Calculated properties

At the DFT-r2SCAN level, YCo₂Si₂ [I4/mmm] (spin-orbit: if heavy) shows a ρ(300 K) for 8 nm × 8 nm wire (r2SCAN, SOC-corrected where applicable) of 17.5 μΩ-cm.

According to DFT-r2SCAN, La2MgSi2S2 [R-3m] (spin-orbit: if heavy) has a ρ(300 K) for 8 nm × 8 nm wire (r2SCAN, SOC-corrected where applicable) of 31.6 μΩ-cm.

At the DFT-r2SCAN level, Sr₂C₁₂HF [P-6m2] shows a ρ(300 K) for 8 nm × 8 nm wire (r2SCAN, SOC-corrected where applicable) of 12.8 μΩ-cm, an electron transport relaxation time τ_tr at 300 K (Drude model, r2SCAN, incl. any SOC correction) of 26.0 fs, an electrical resistivity due to phonon scattering at 77 K in the Ziman approximation, using r2SCAN with any correction for spin-orbit interaction of 1.09 μΩ-cm, a r²SCAN intraband plasma frequency with spin-orbit coupling correction, if any of 4.71 eV, a (1/ρ)(dρ/dT) of the phonon-limited resistivity at 300 K in r2SCAN with any SOC correction of 0.575 % per K and a maximum-to-minimum directional resistivity ratio of 53.77.

At the DFT-r2SCAN level, CoCuAl₃ [C2/m] (spin-orbit: if heavy) shows a ρ(300 K) for 8 nm × 8 nm wire (r2SCAN, SOC-corrected where applicable) of 16.8 μΩ-cm.